Computed values

compound & symmetry & system & theory & remark & result \\
\hline
NbPd5Ag2 & I4/mmm & Au substituting for Pd (next to 4 Ag, 2 Nb and 6 Pd), 1 in 20 & HSEsol & - & density of states within about 0.4 eV of the Fermi level 0.347 states/eV per atom \\
As1 C1 Mo3 & Cmcm & - & DFT (r2SCAN) & - & density of states within about 0.4 eV of the Fermi level 0.698 states/eV per atom \\
FeAl5 & I4/mcm & neutral Al vacancy (2-fold site), 24-atom cell & DFT (r2SCAN) & - & density of states within about 0.4 eV of the Fermi level 0.446 states/eV per atom; spin polarisation near the Fermi level -20.13 %; net spin moment of the cell 5.072 μB; largest spin moment on one atom 1.640 μB \\
As1 Bi1 Hf4 P2 & P6̄m2 & - & DFT (r2SCAN) & - & density of states within about 0.4 eV of the Fermi level 0.259 states/eV per atom \\
L12 Pt₃In & Pm3̄m & - & r2SCAN+SOC & - & density of states within about 0.4 eV of the Fermi level 0.666 states/eV per atom \\
intermetallic ScPt₂Ag & I4/mmm & - & DFT (PBEsol) & - & density of states within about 0.4 eV of the Fermi level 0.360 states/eV per atom \\
intermetallic TiCoPtAl & I4̄m2 & - & DFT (PBEsol) & doubtful: the average over energy may be far from the value at the Fermi level itself, and can even change the other way & density of states within about 0.4 eV of the Fermi level 0.630 states/eV per atom \\
zirconium vanadium tungsten nitride (ZrV₂WN₂) & Pmma & - & DFT (PBEsol) & - & density of states within about 0.4 eV of the Fermi level 0.510 states/eV per atom \\